MgZnSi2O6 [R3]
functional: BLYP
formation energy from the elements: -2.46 eV/atom

InAl2AsSb2 [Cm]
functional: PET-OMAD-S (machine-learned potential)
formation energy from the elements: -0.17 eV/atom

TiBiSc2O6 [R32]
functional: r²SCAN
remark: doubtful: it includes the strain energy of another functional's geometry
formation energy from the elements: -2.84 eV/atom

Ag2PdSn [Pm]
functional: SevenNet-l3i5 (machine-learned potential)
formation energy from the elements: -0.20 eV/atom

ScInN2 [P3m1]
functional: r²SCAN
remark: doubtful: it includes the strain energy of another functional's geometry
formation energy from the elements: -1.06 eV/atom

Mg4ZnS2Te3 [R3m]
functional: PBE
formation energy from the elements: -0.95 eV/atom

BeCd2ZnSe4 [Pm]
functional: MACE-MPA-0 (machine-learned potential)
formation energy from the elements: -0.62 eV/atom

Si5C7 [Amm2]
functional: rev-vdW-DF2
formation energy from the elements: 0.83 eV/atom

CdCuO2 [R3m]
functional: SevenNet-l3i5 (machine-learned potential)
formation energy from the elements: -0.63 eV/atom

Zn3P2 [P-3m1]
functional: PBEsol
formation energy from the elements: -0.07 eV/atom
expt.: Zn3P2 (P42/nmc): formation enthalpy = -165.3 kJ/mol (298 K)

Li2AlInTe4 [I-4]
functional: PBEsol
formation energy from the elements: -0.62 eV/atom

ScBa2TaO6 [P4/mmm]
functional: r²SCAN
remark: doubtful: it includes the strain energy of another functional's geometry
formation energy from the elements: -3.48 eV/atom

Al6O [R-3m]
functional: r²SCAN
formation energy from the elements: -0.52 eV/atom

TlTaSe4 [P-6m2]
functional: PET-OMat-S (machine-learned potential)
remark: doubtful: it includes the strain energy of another functional's geometry
formation energy from the elements: -0.20 eV/atom

Mo2SSe2Te [P3m1]
functional: LDA
formation energy from the elements: -0.68 eV/atom

Ta5CrC6 [Cmmm]
functional: RPBE
remark: doubtful: it includes the strain energy of another functional's geometry
formation energy from the elements: -0.52 eV/atom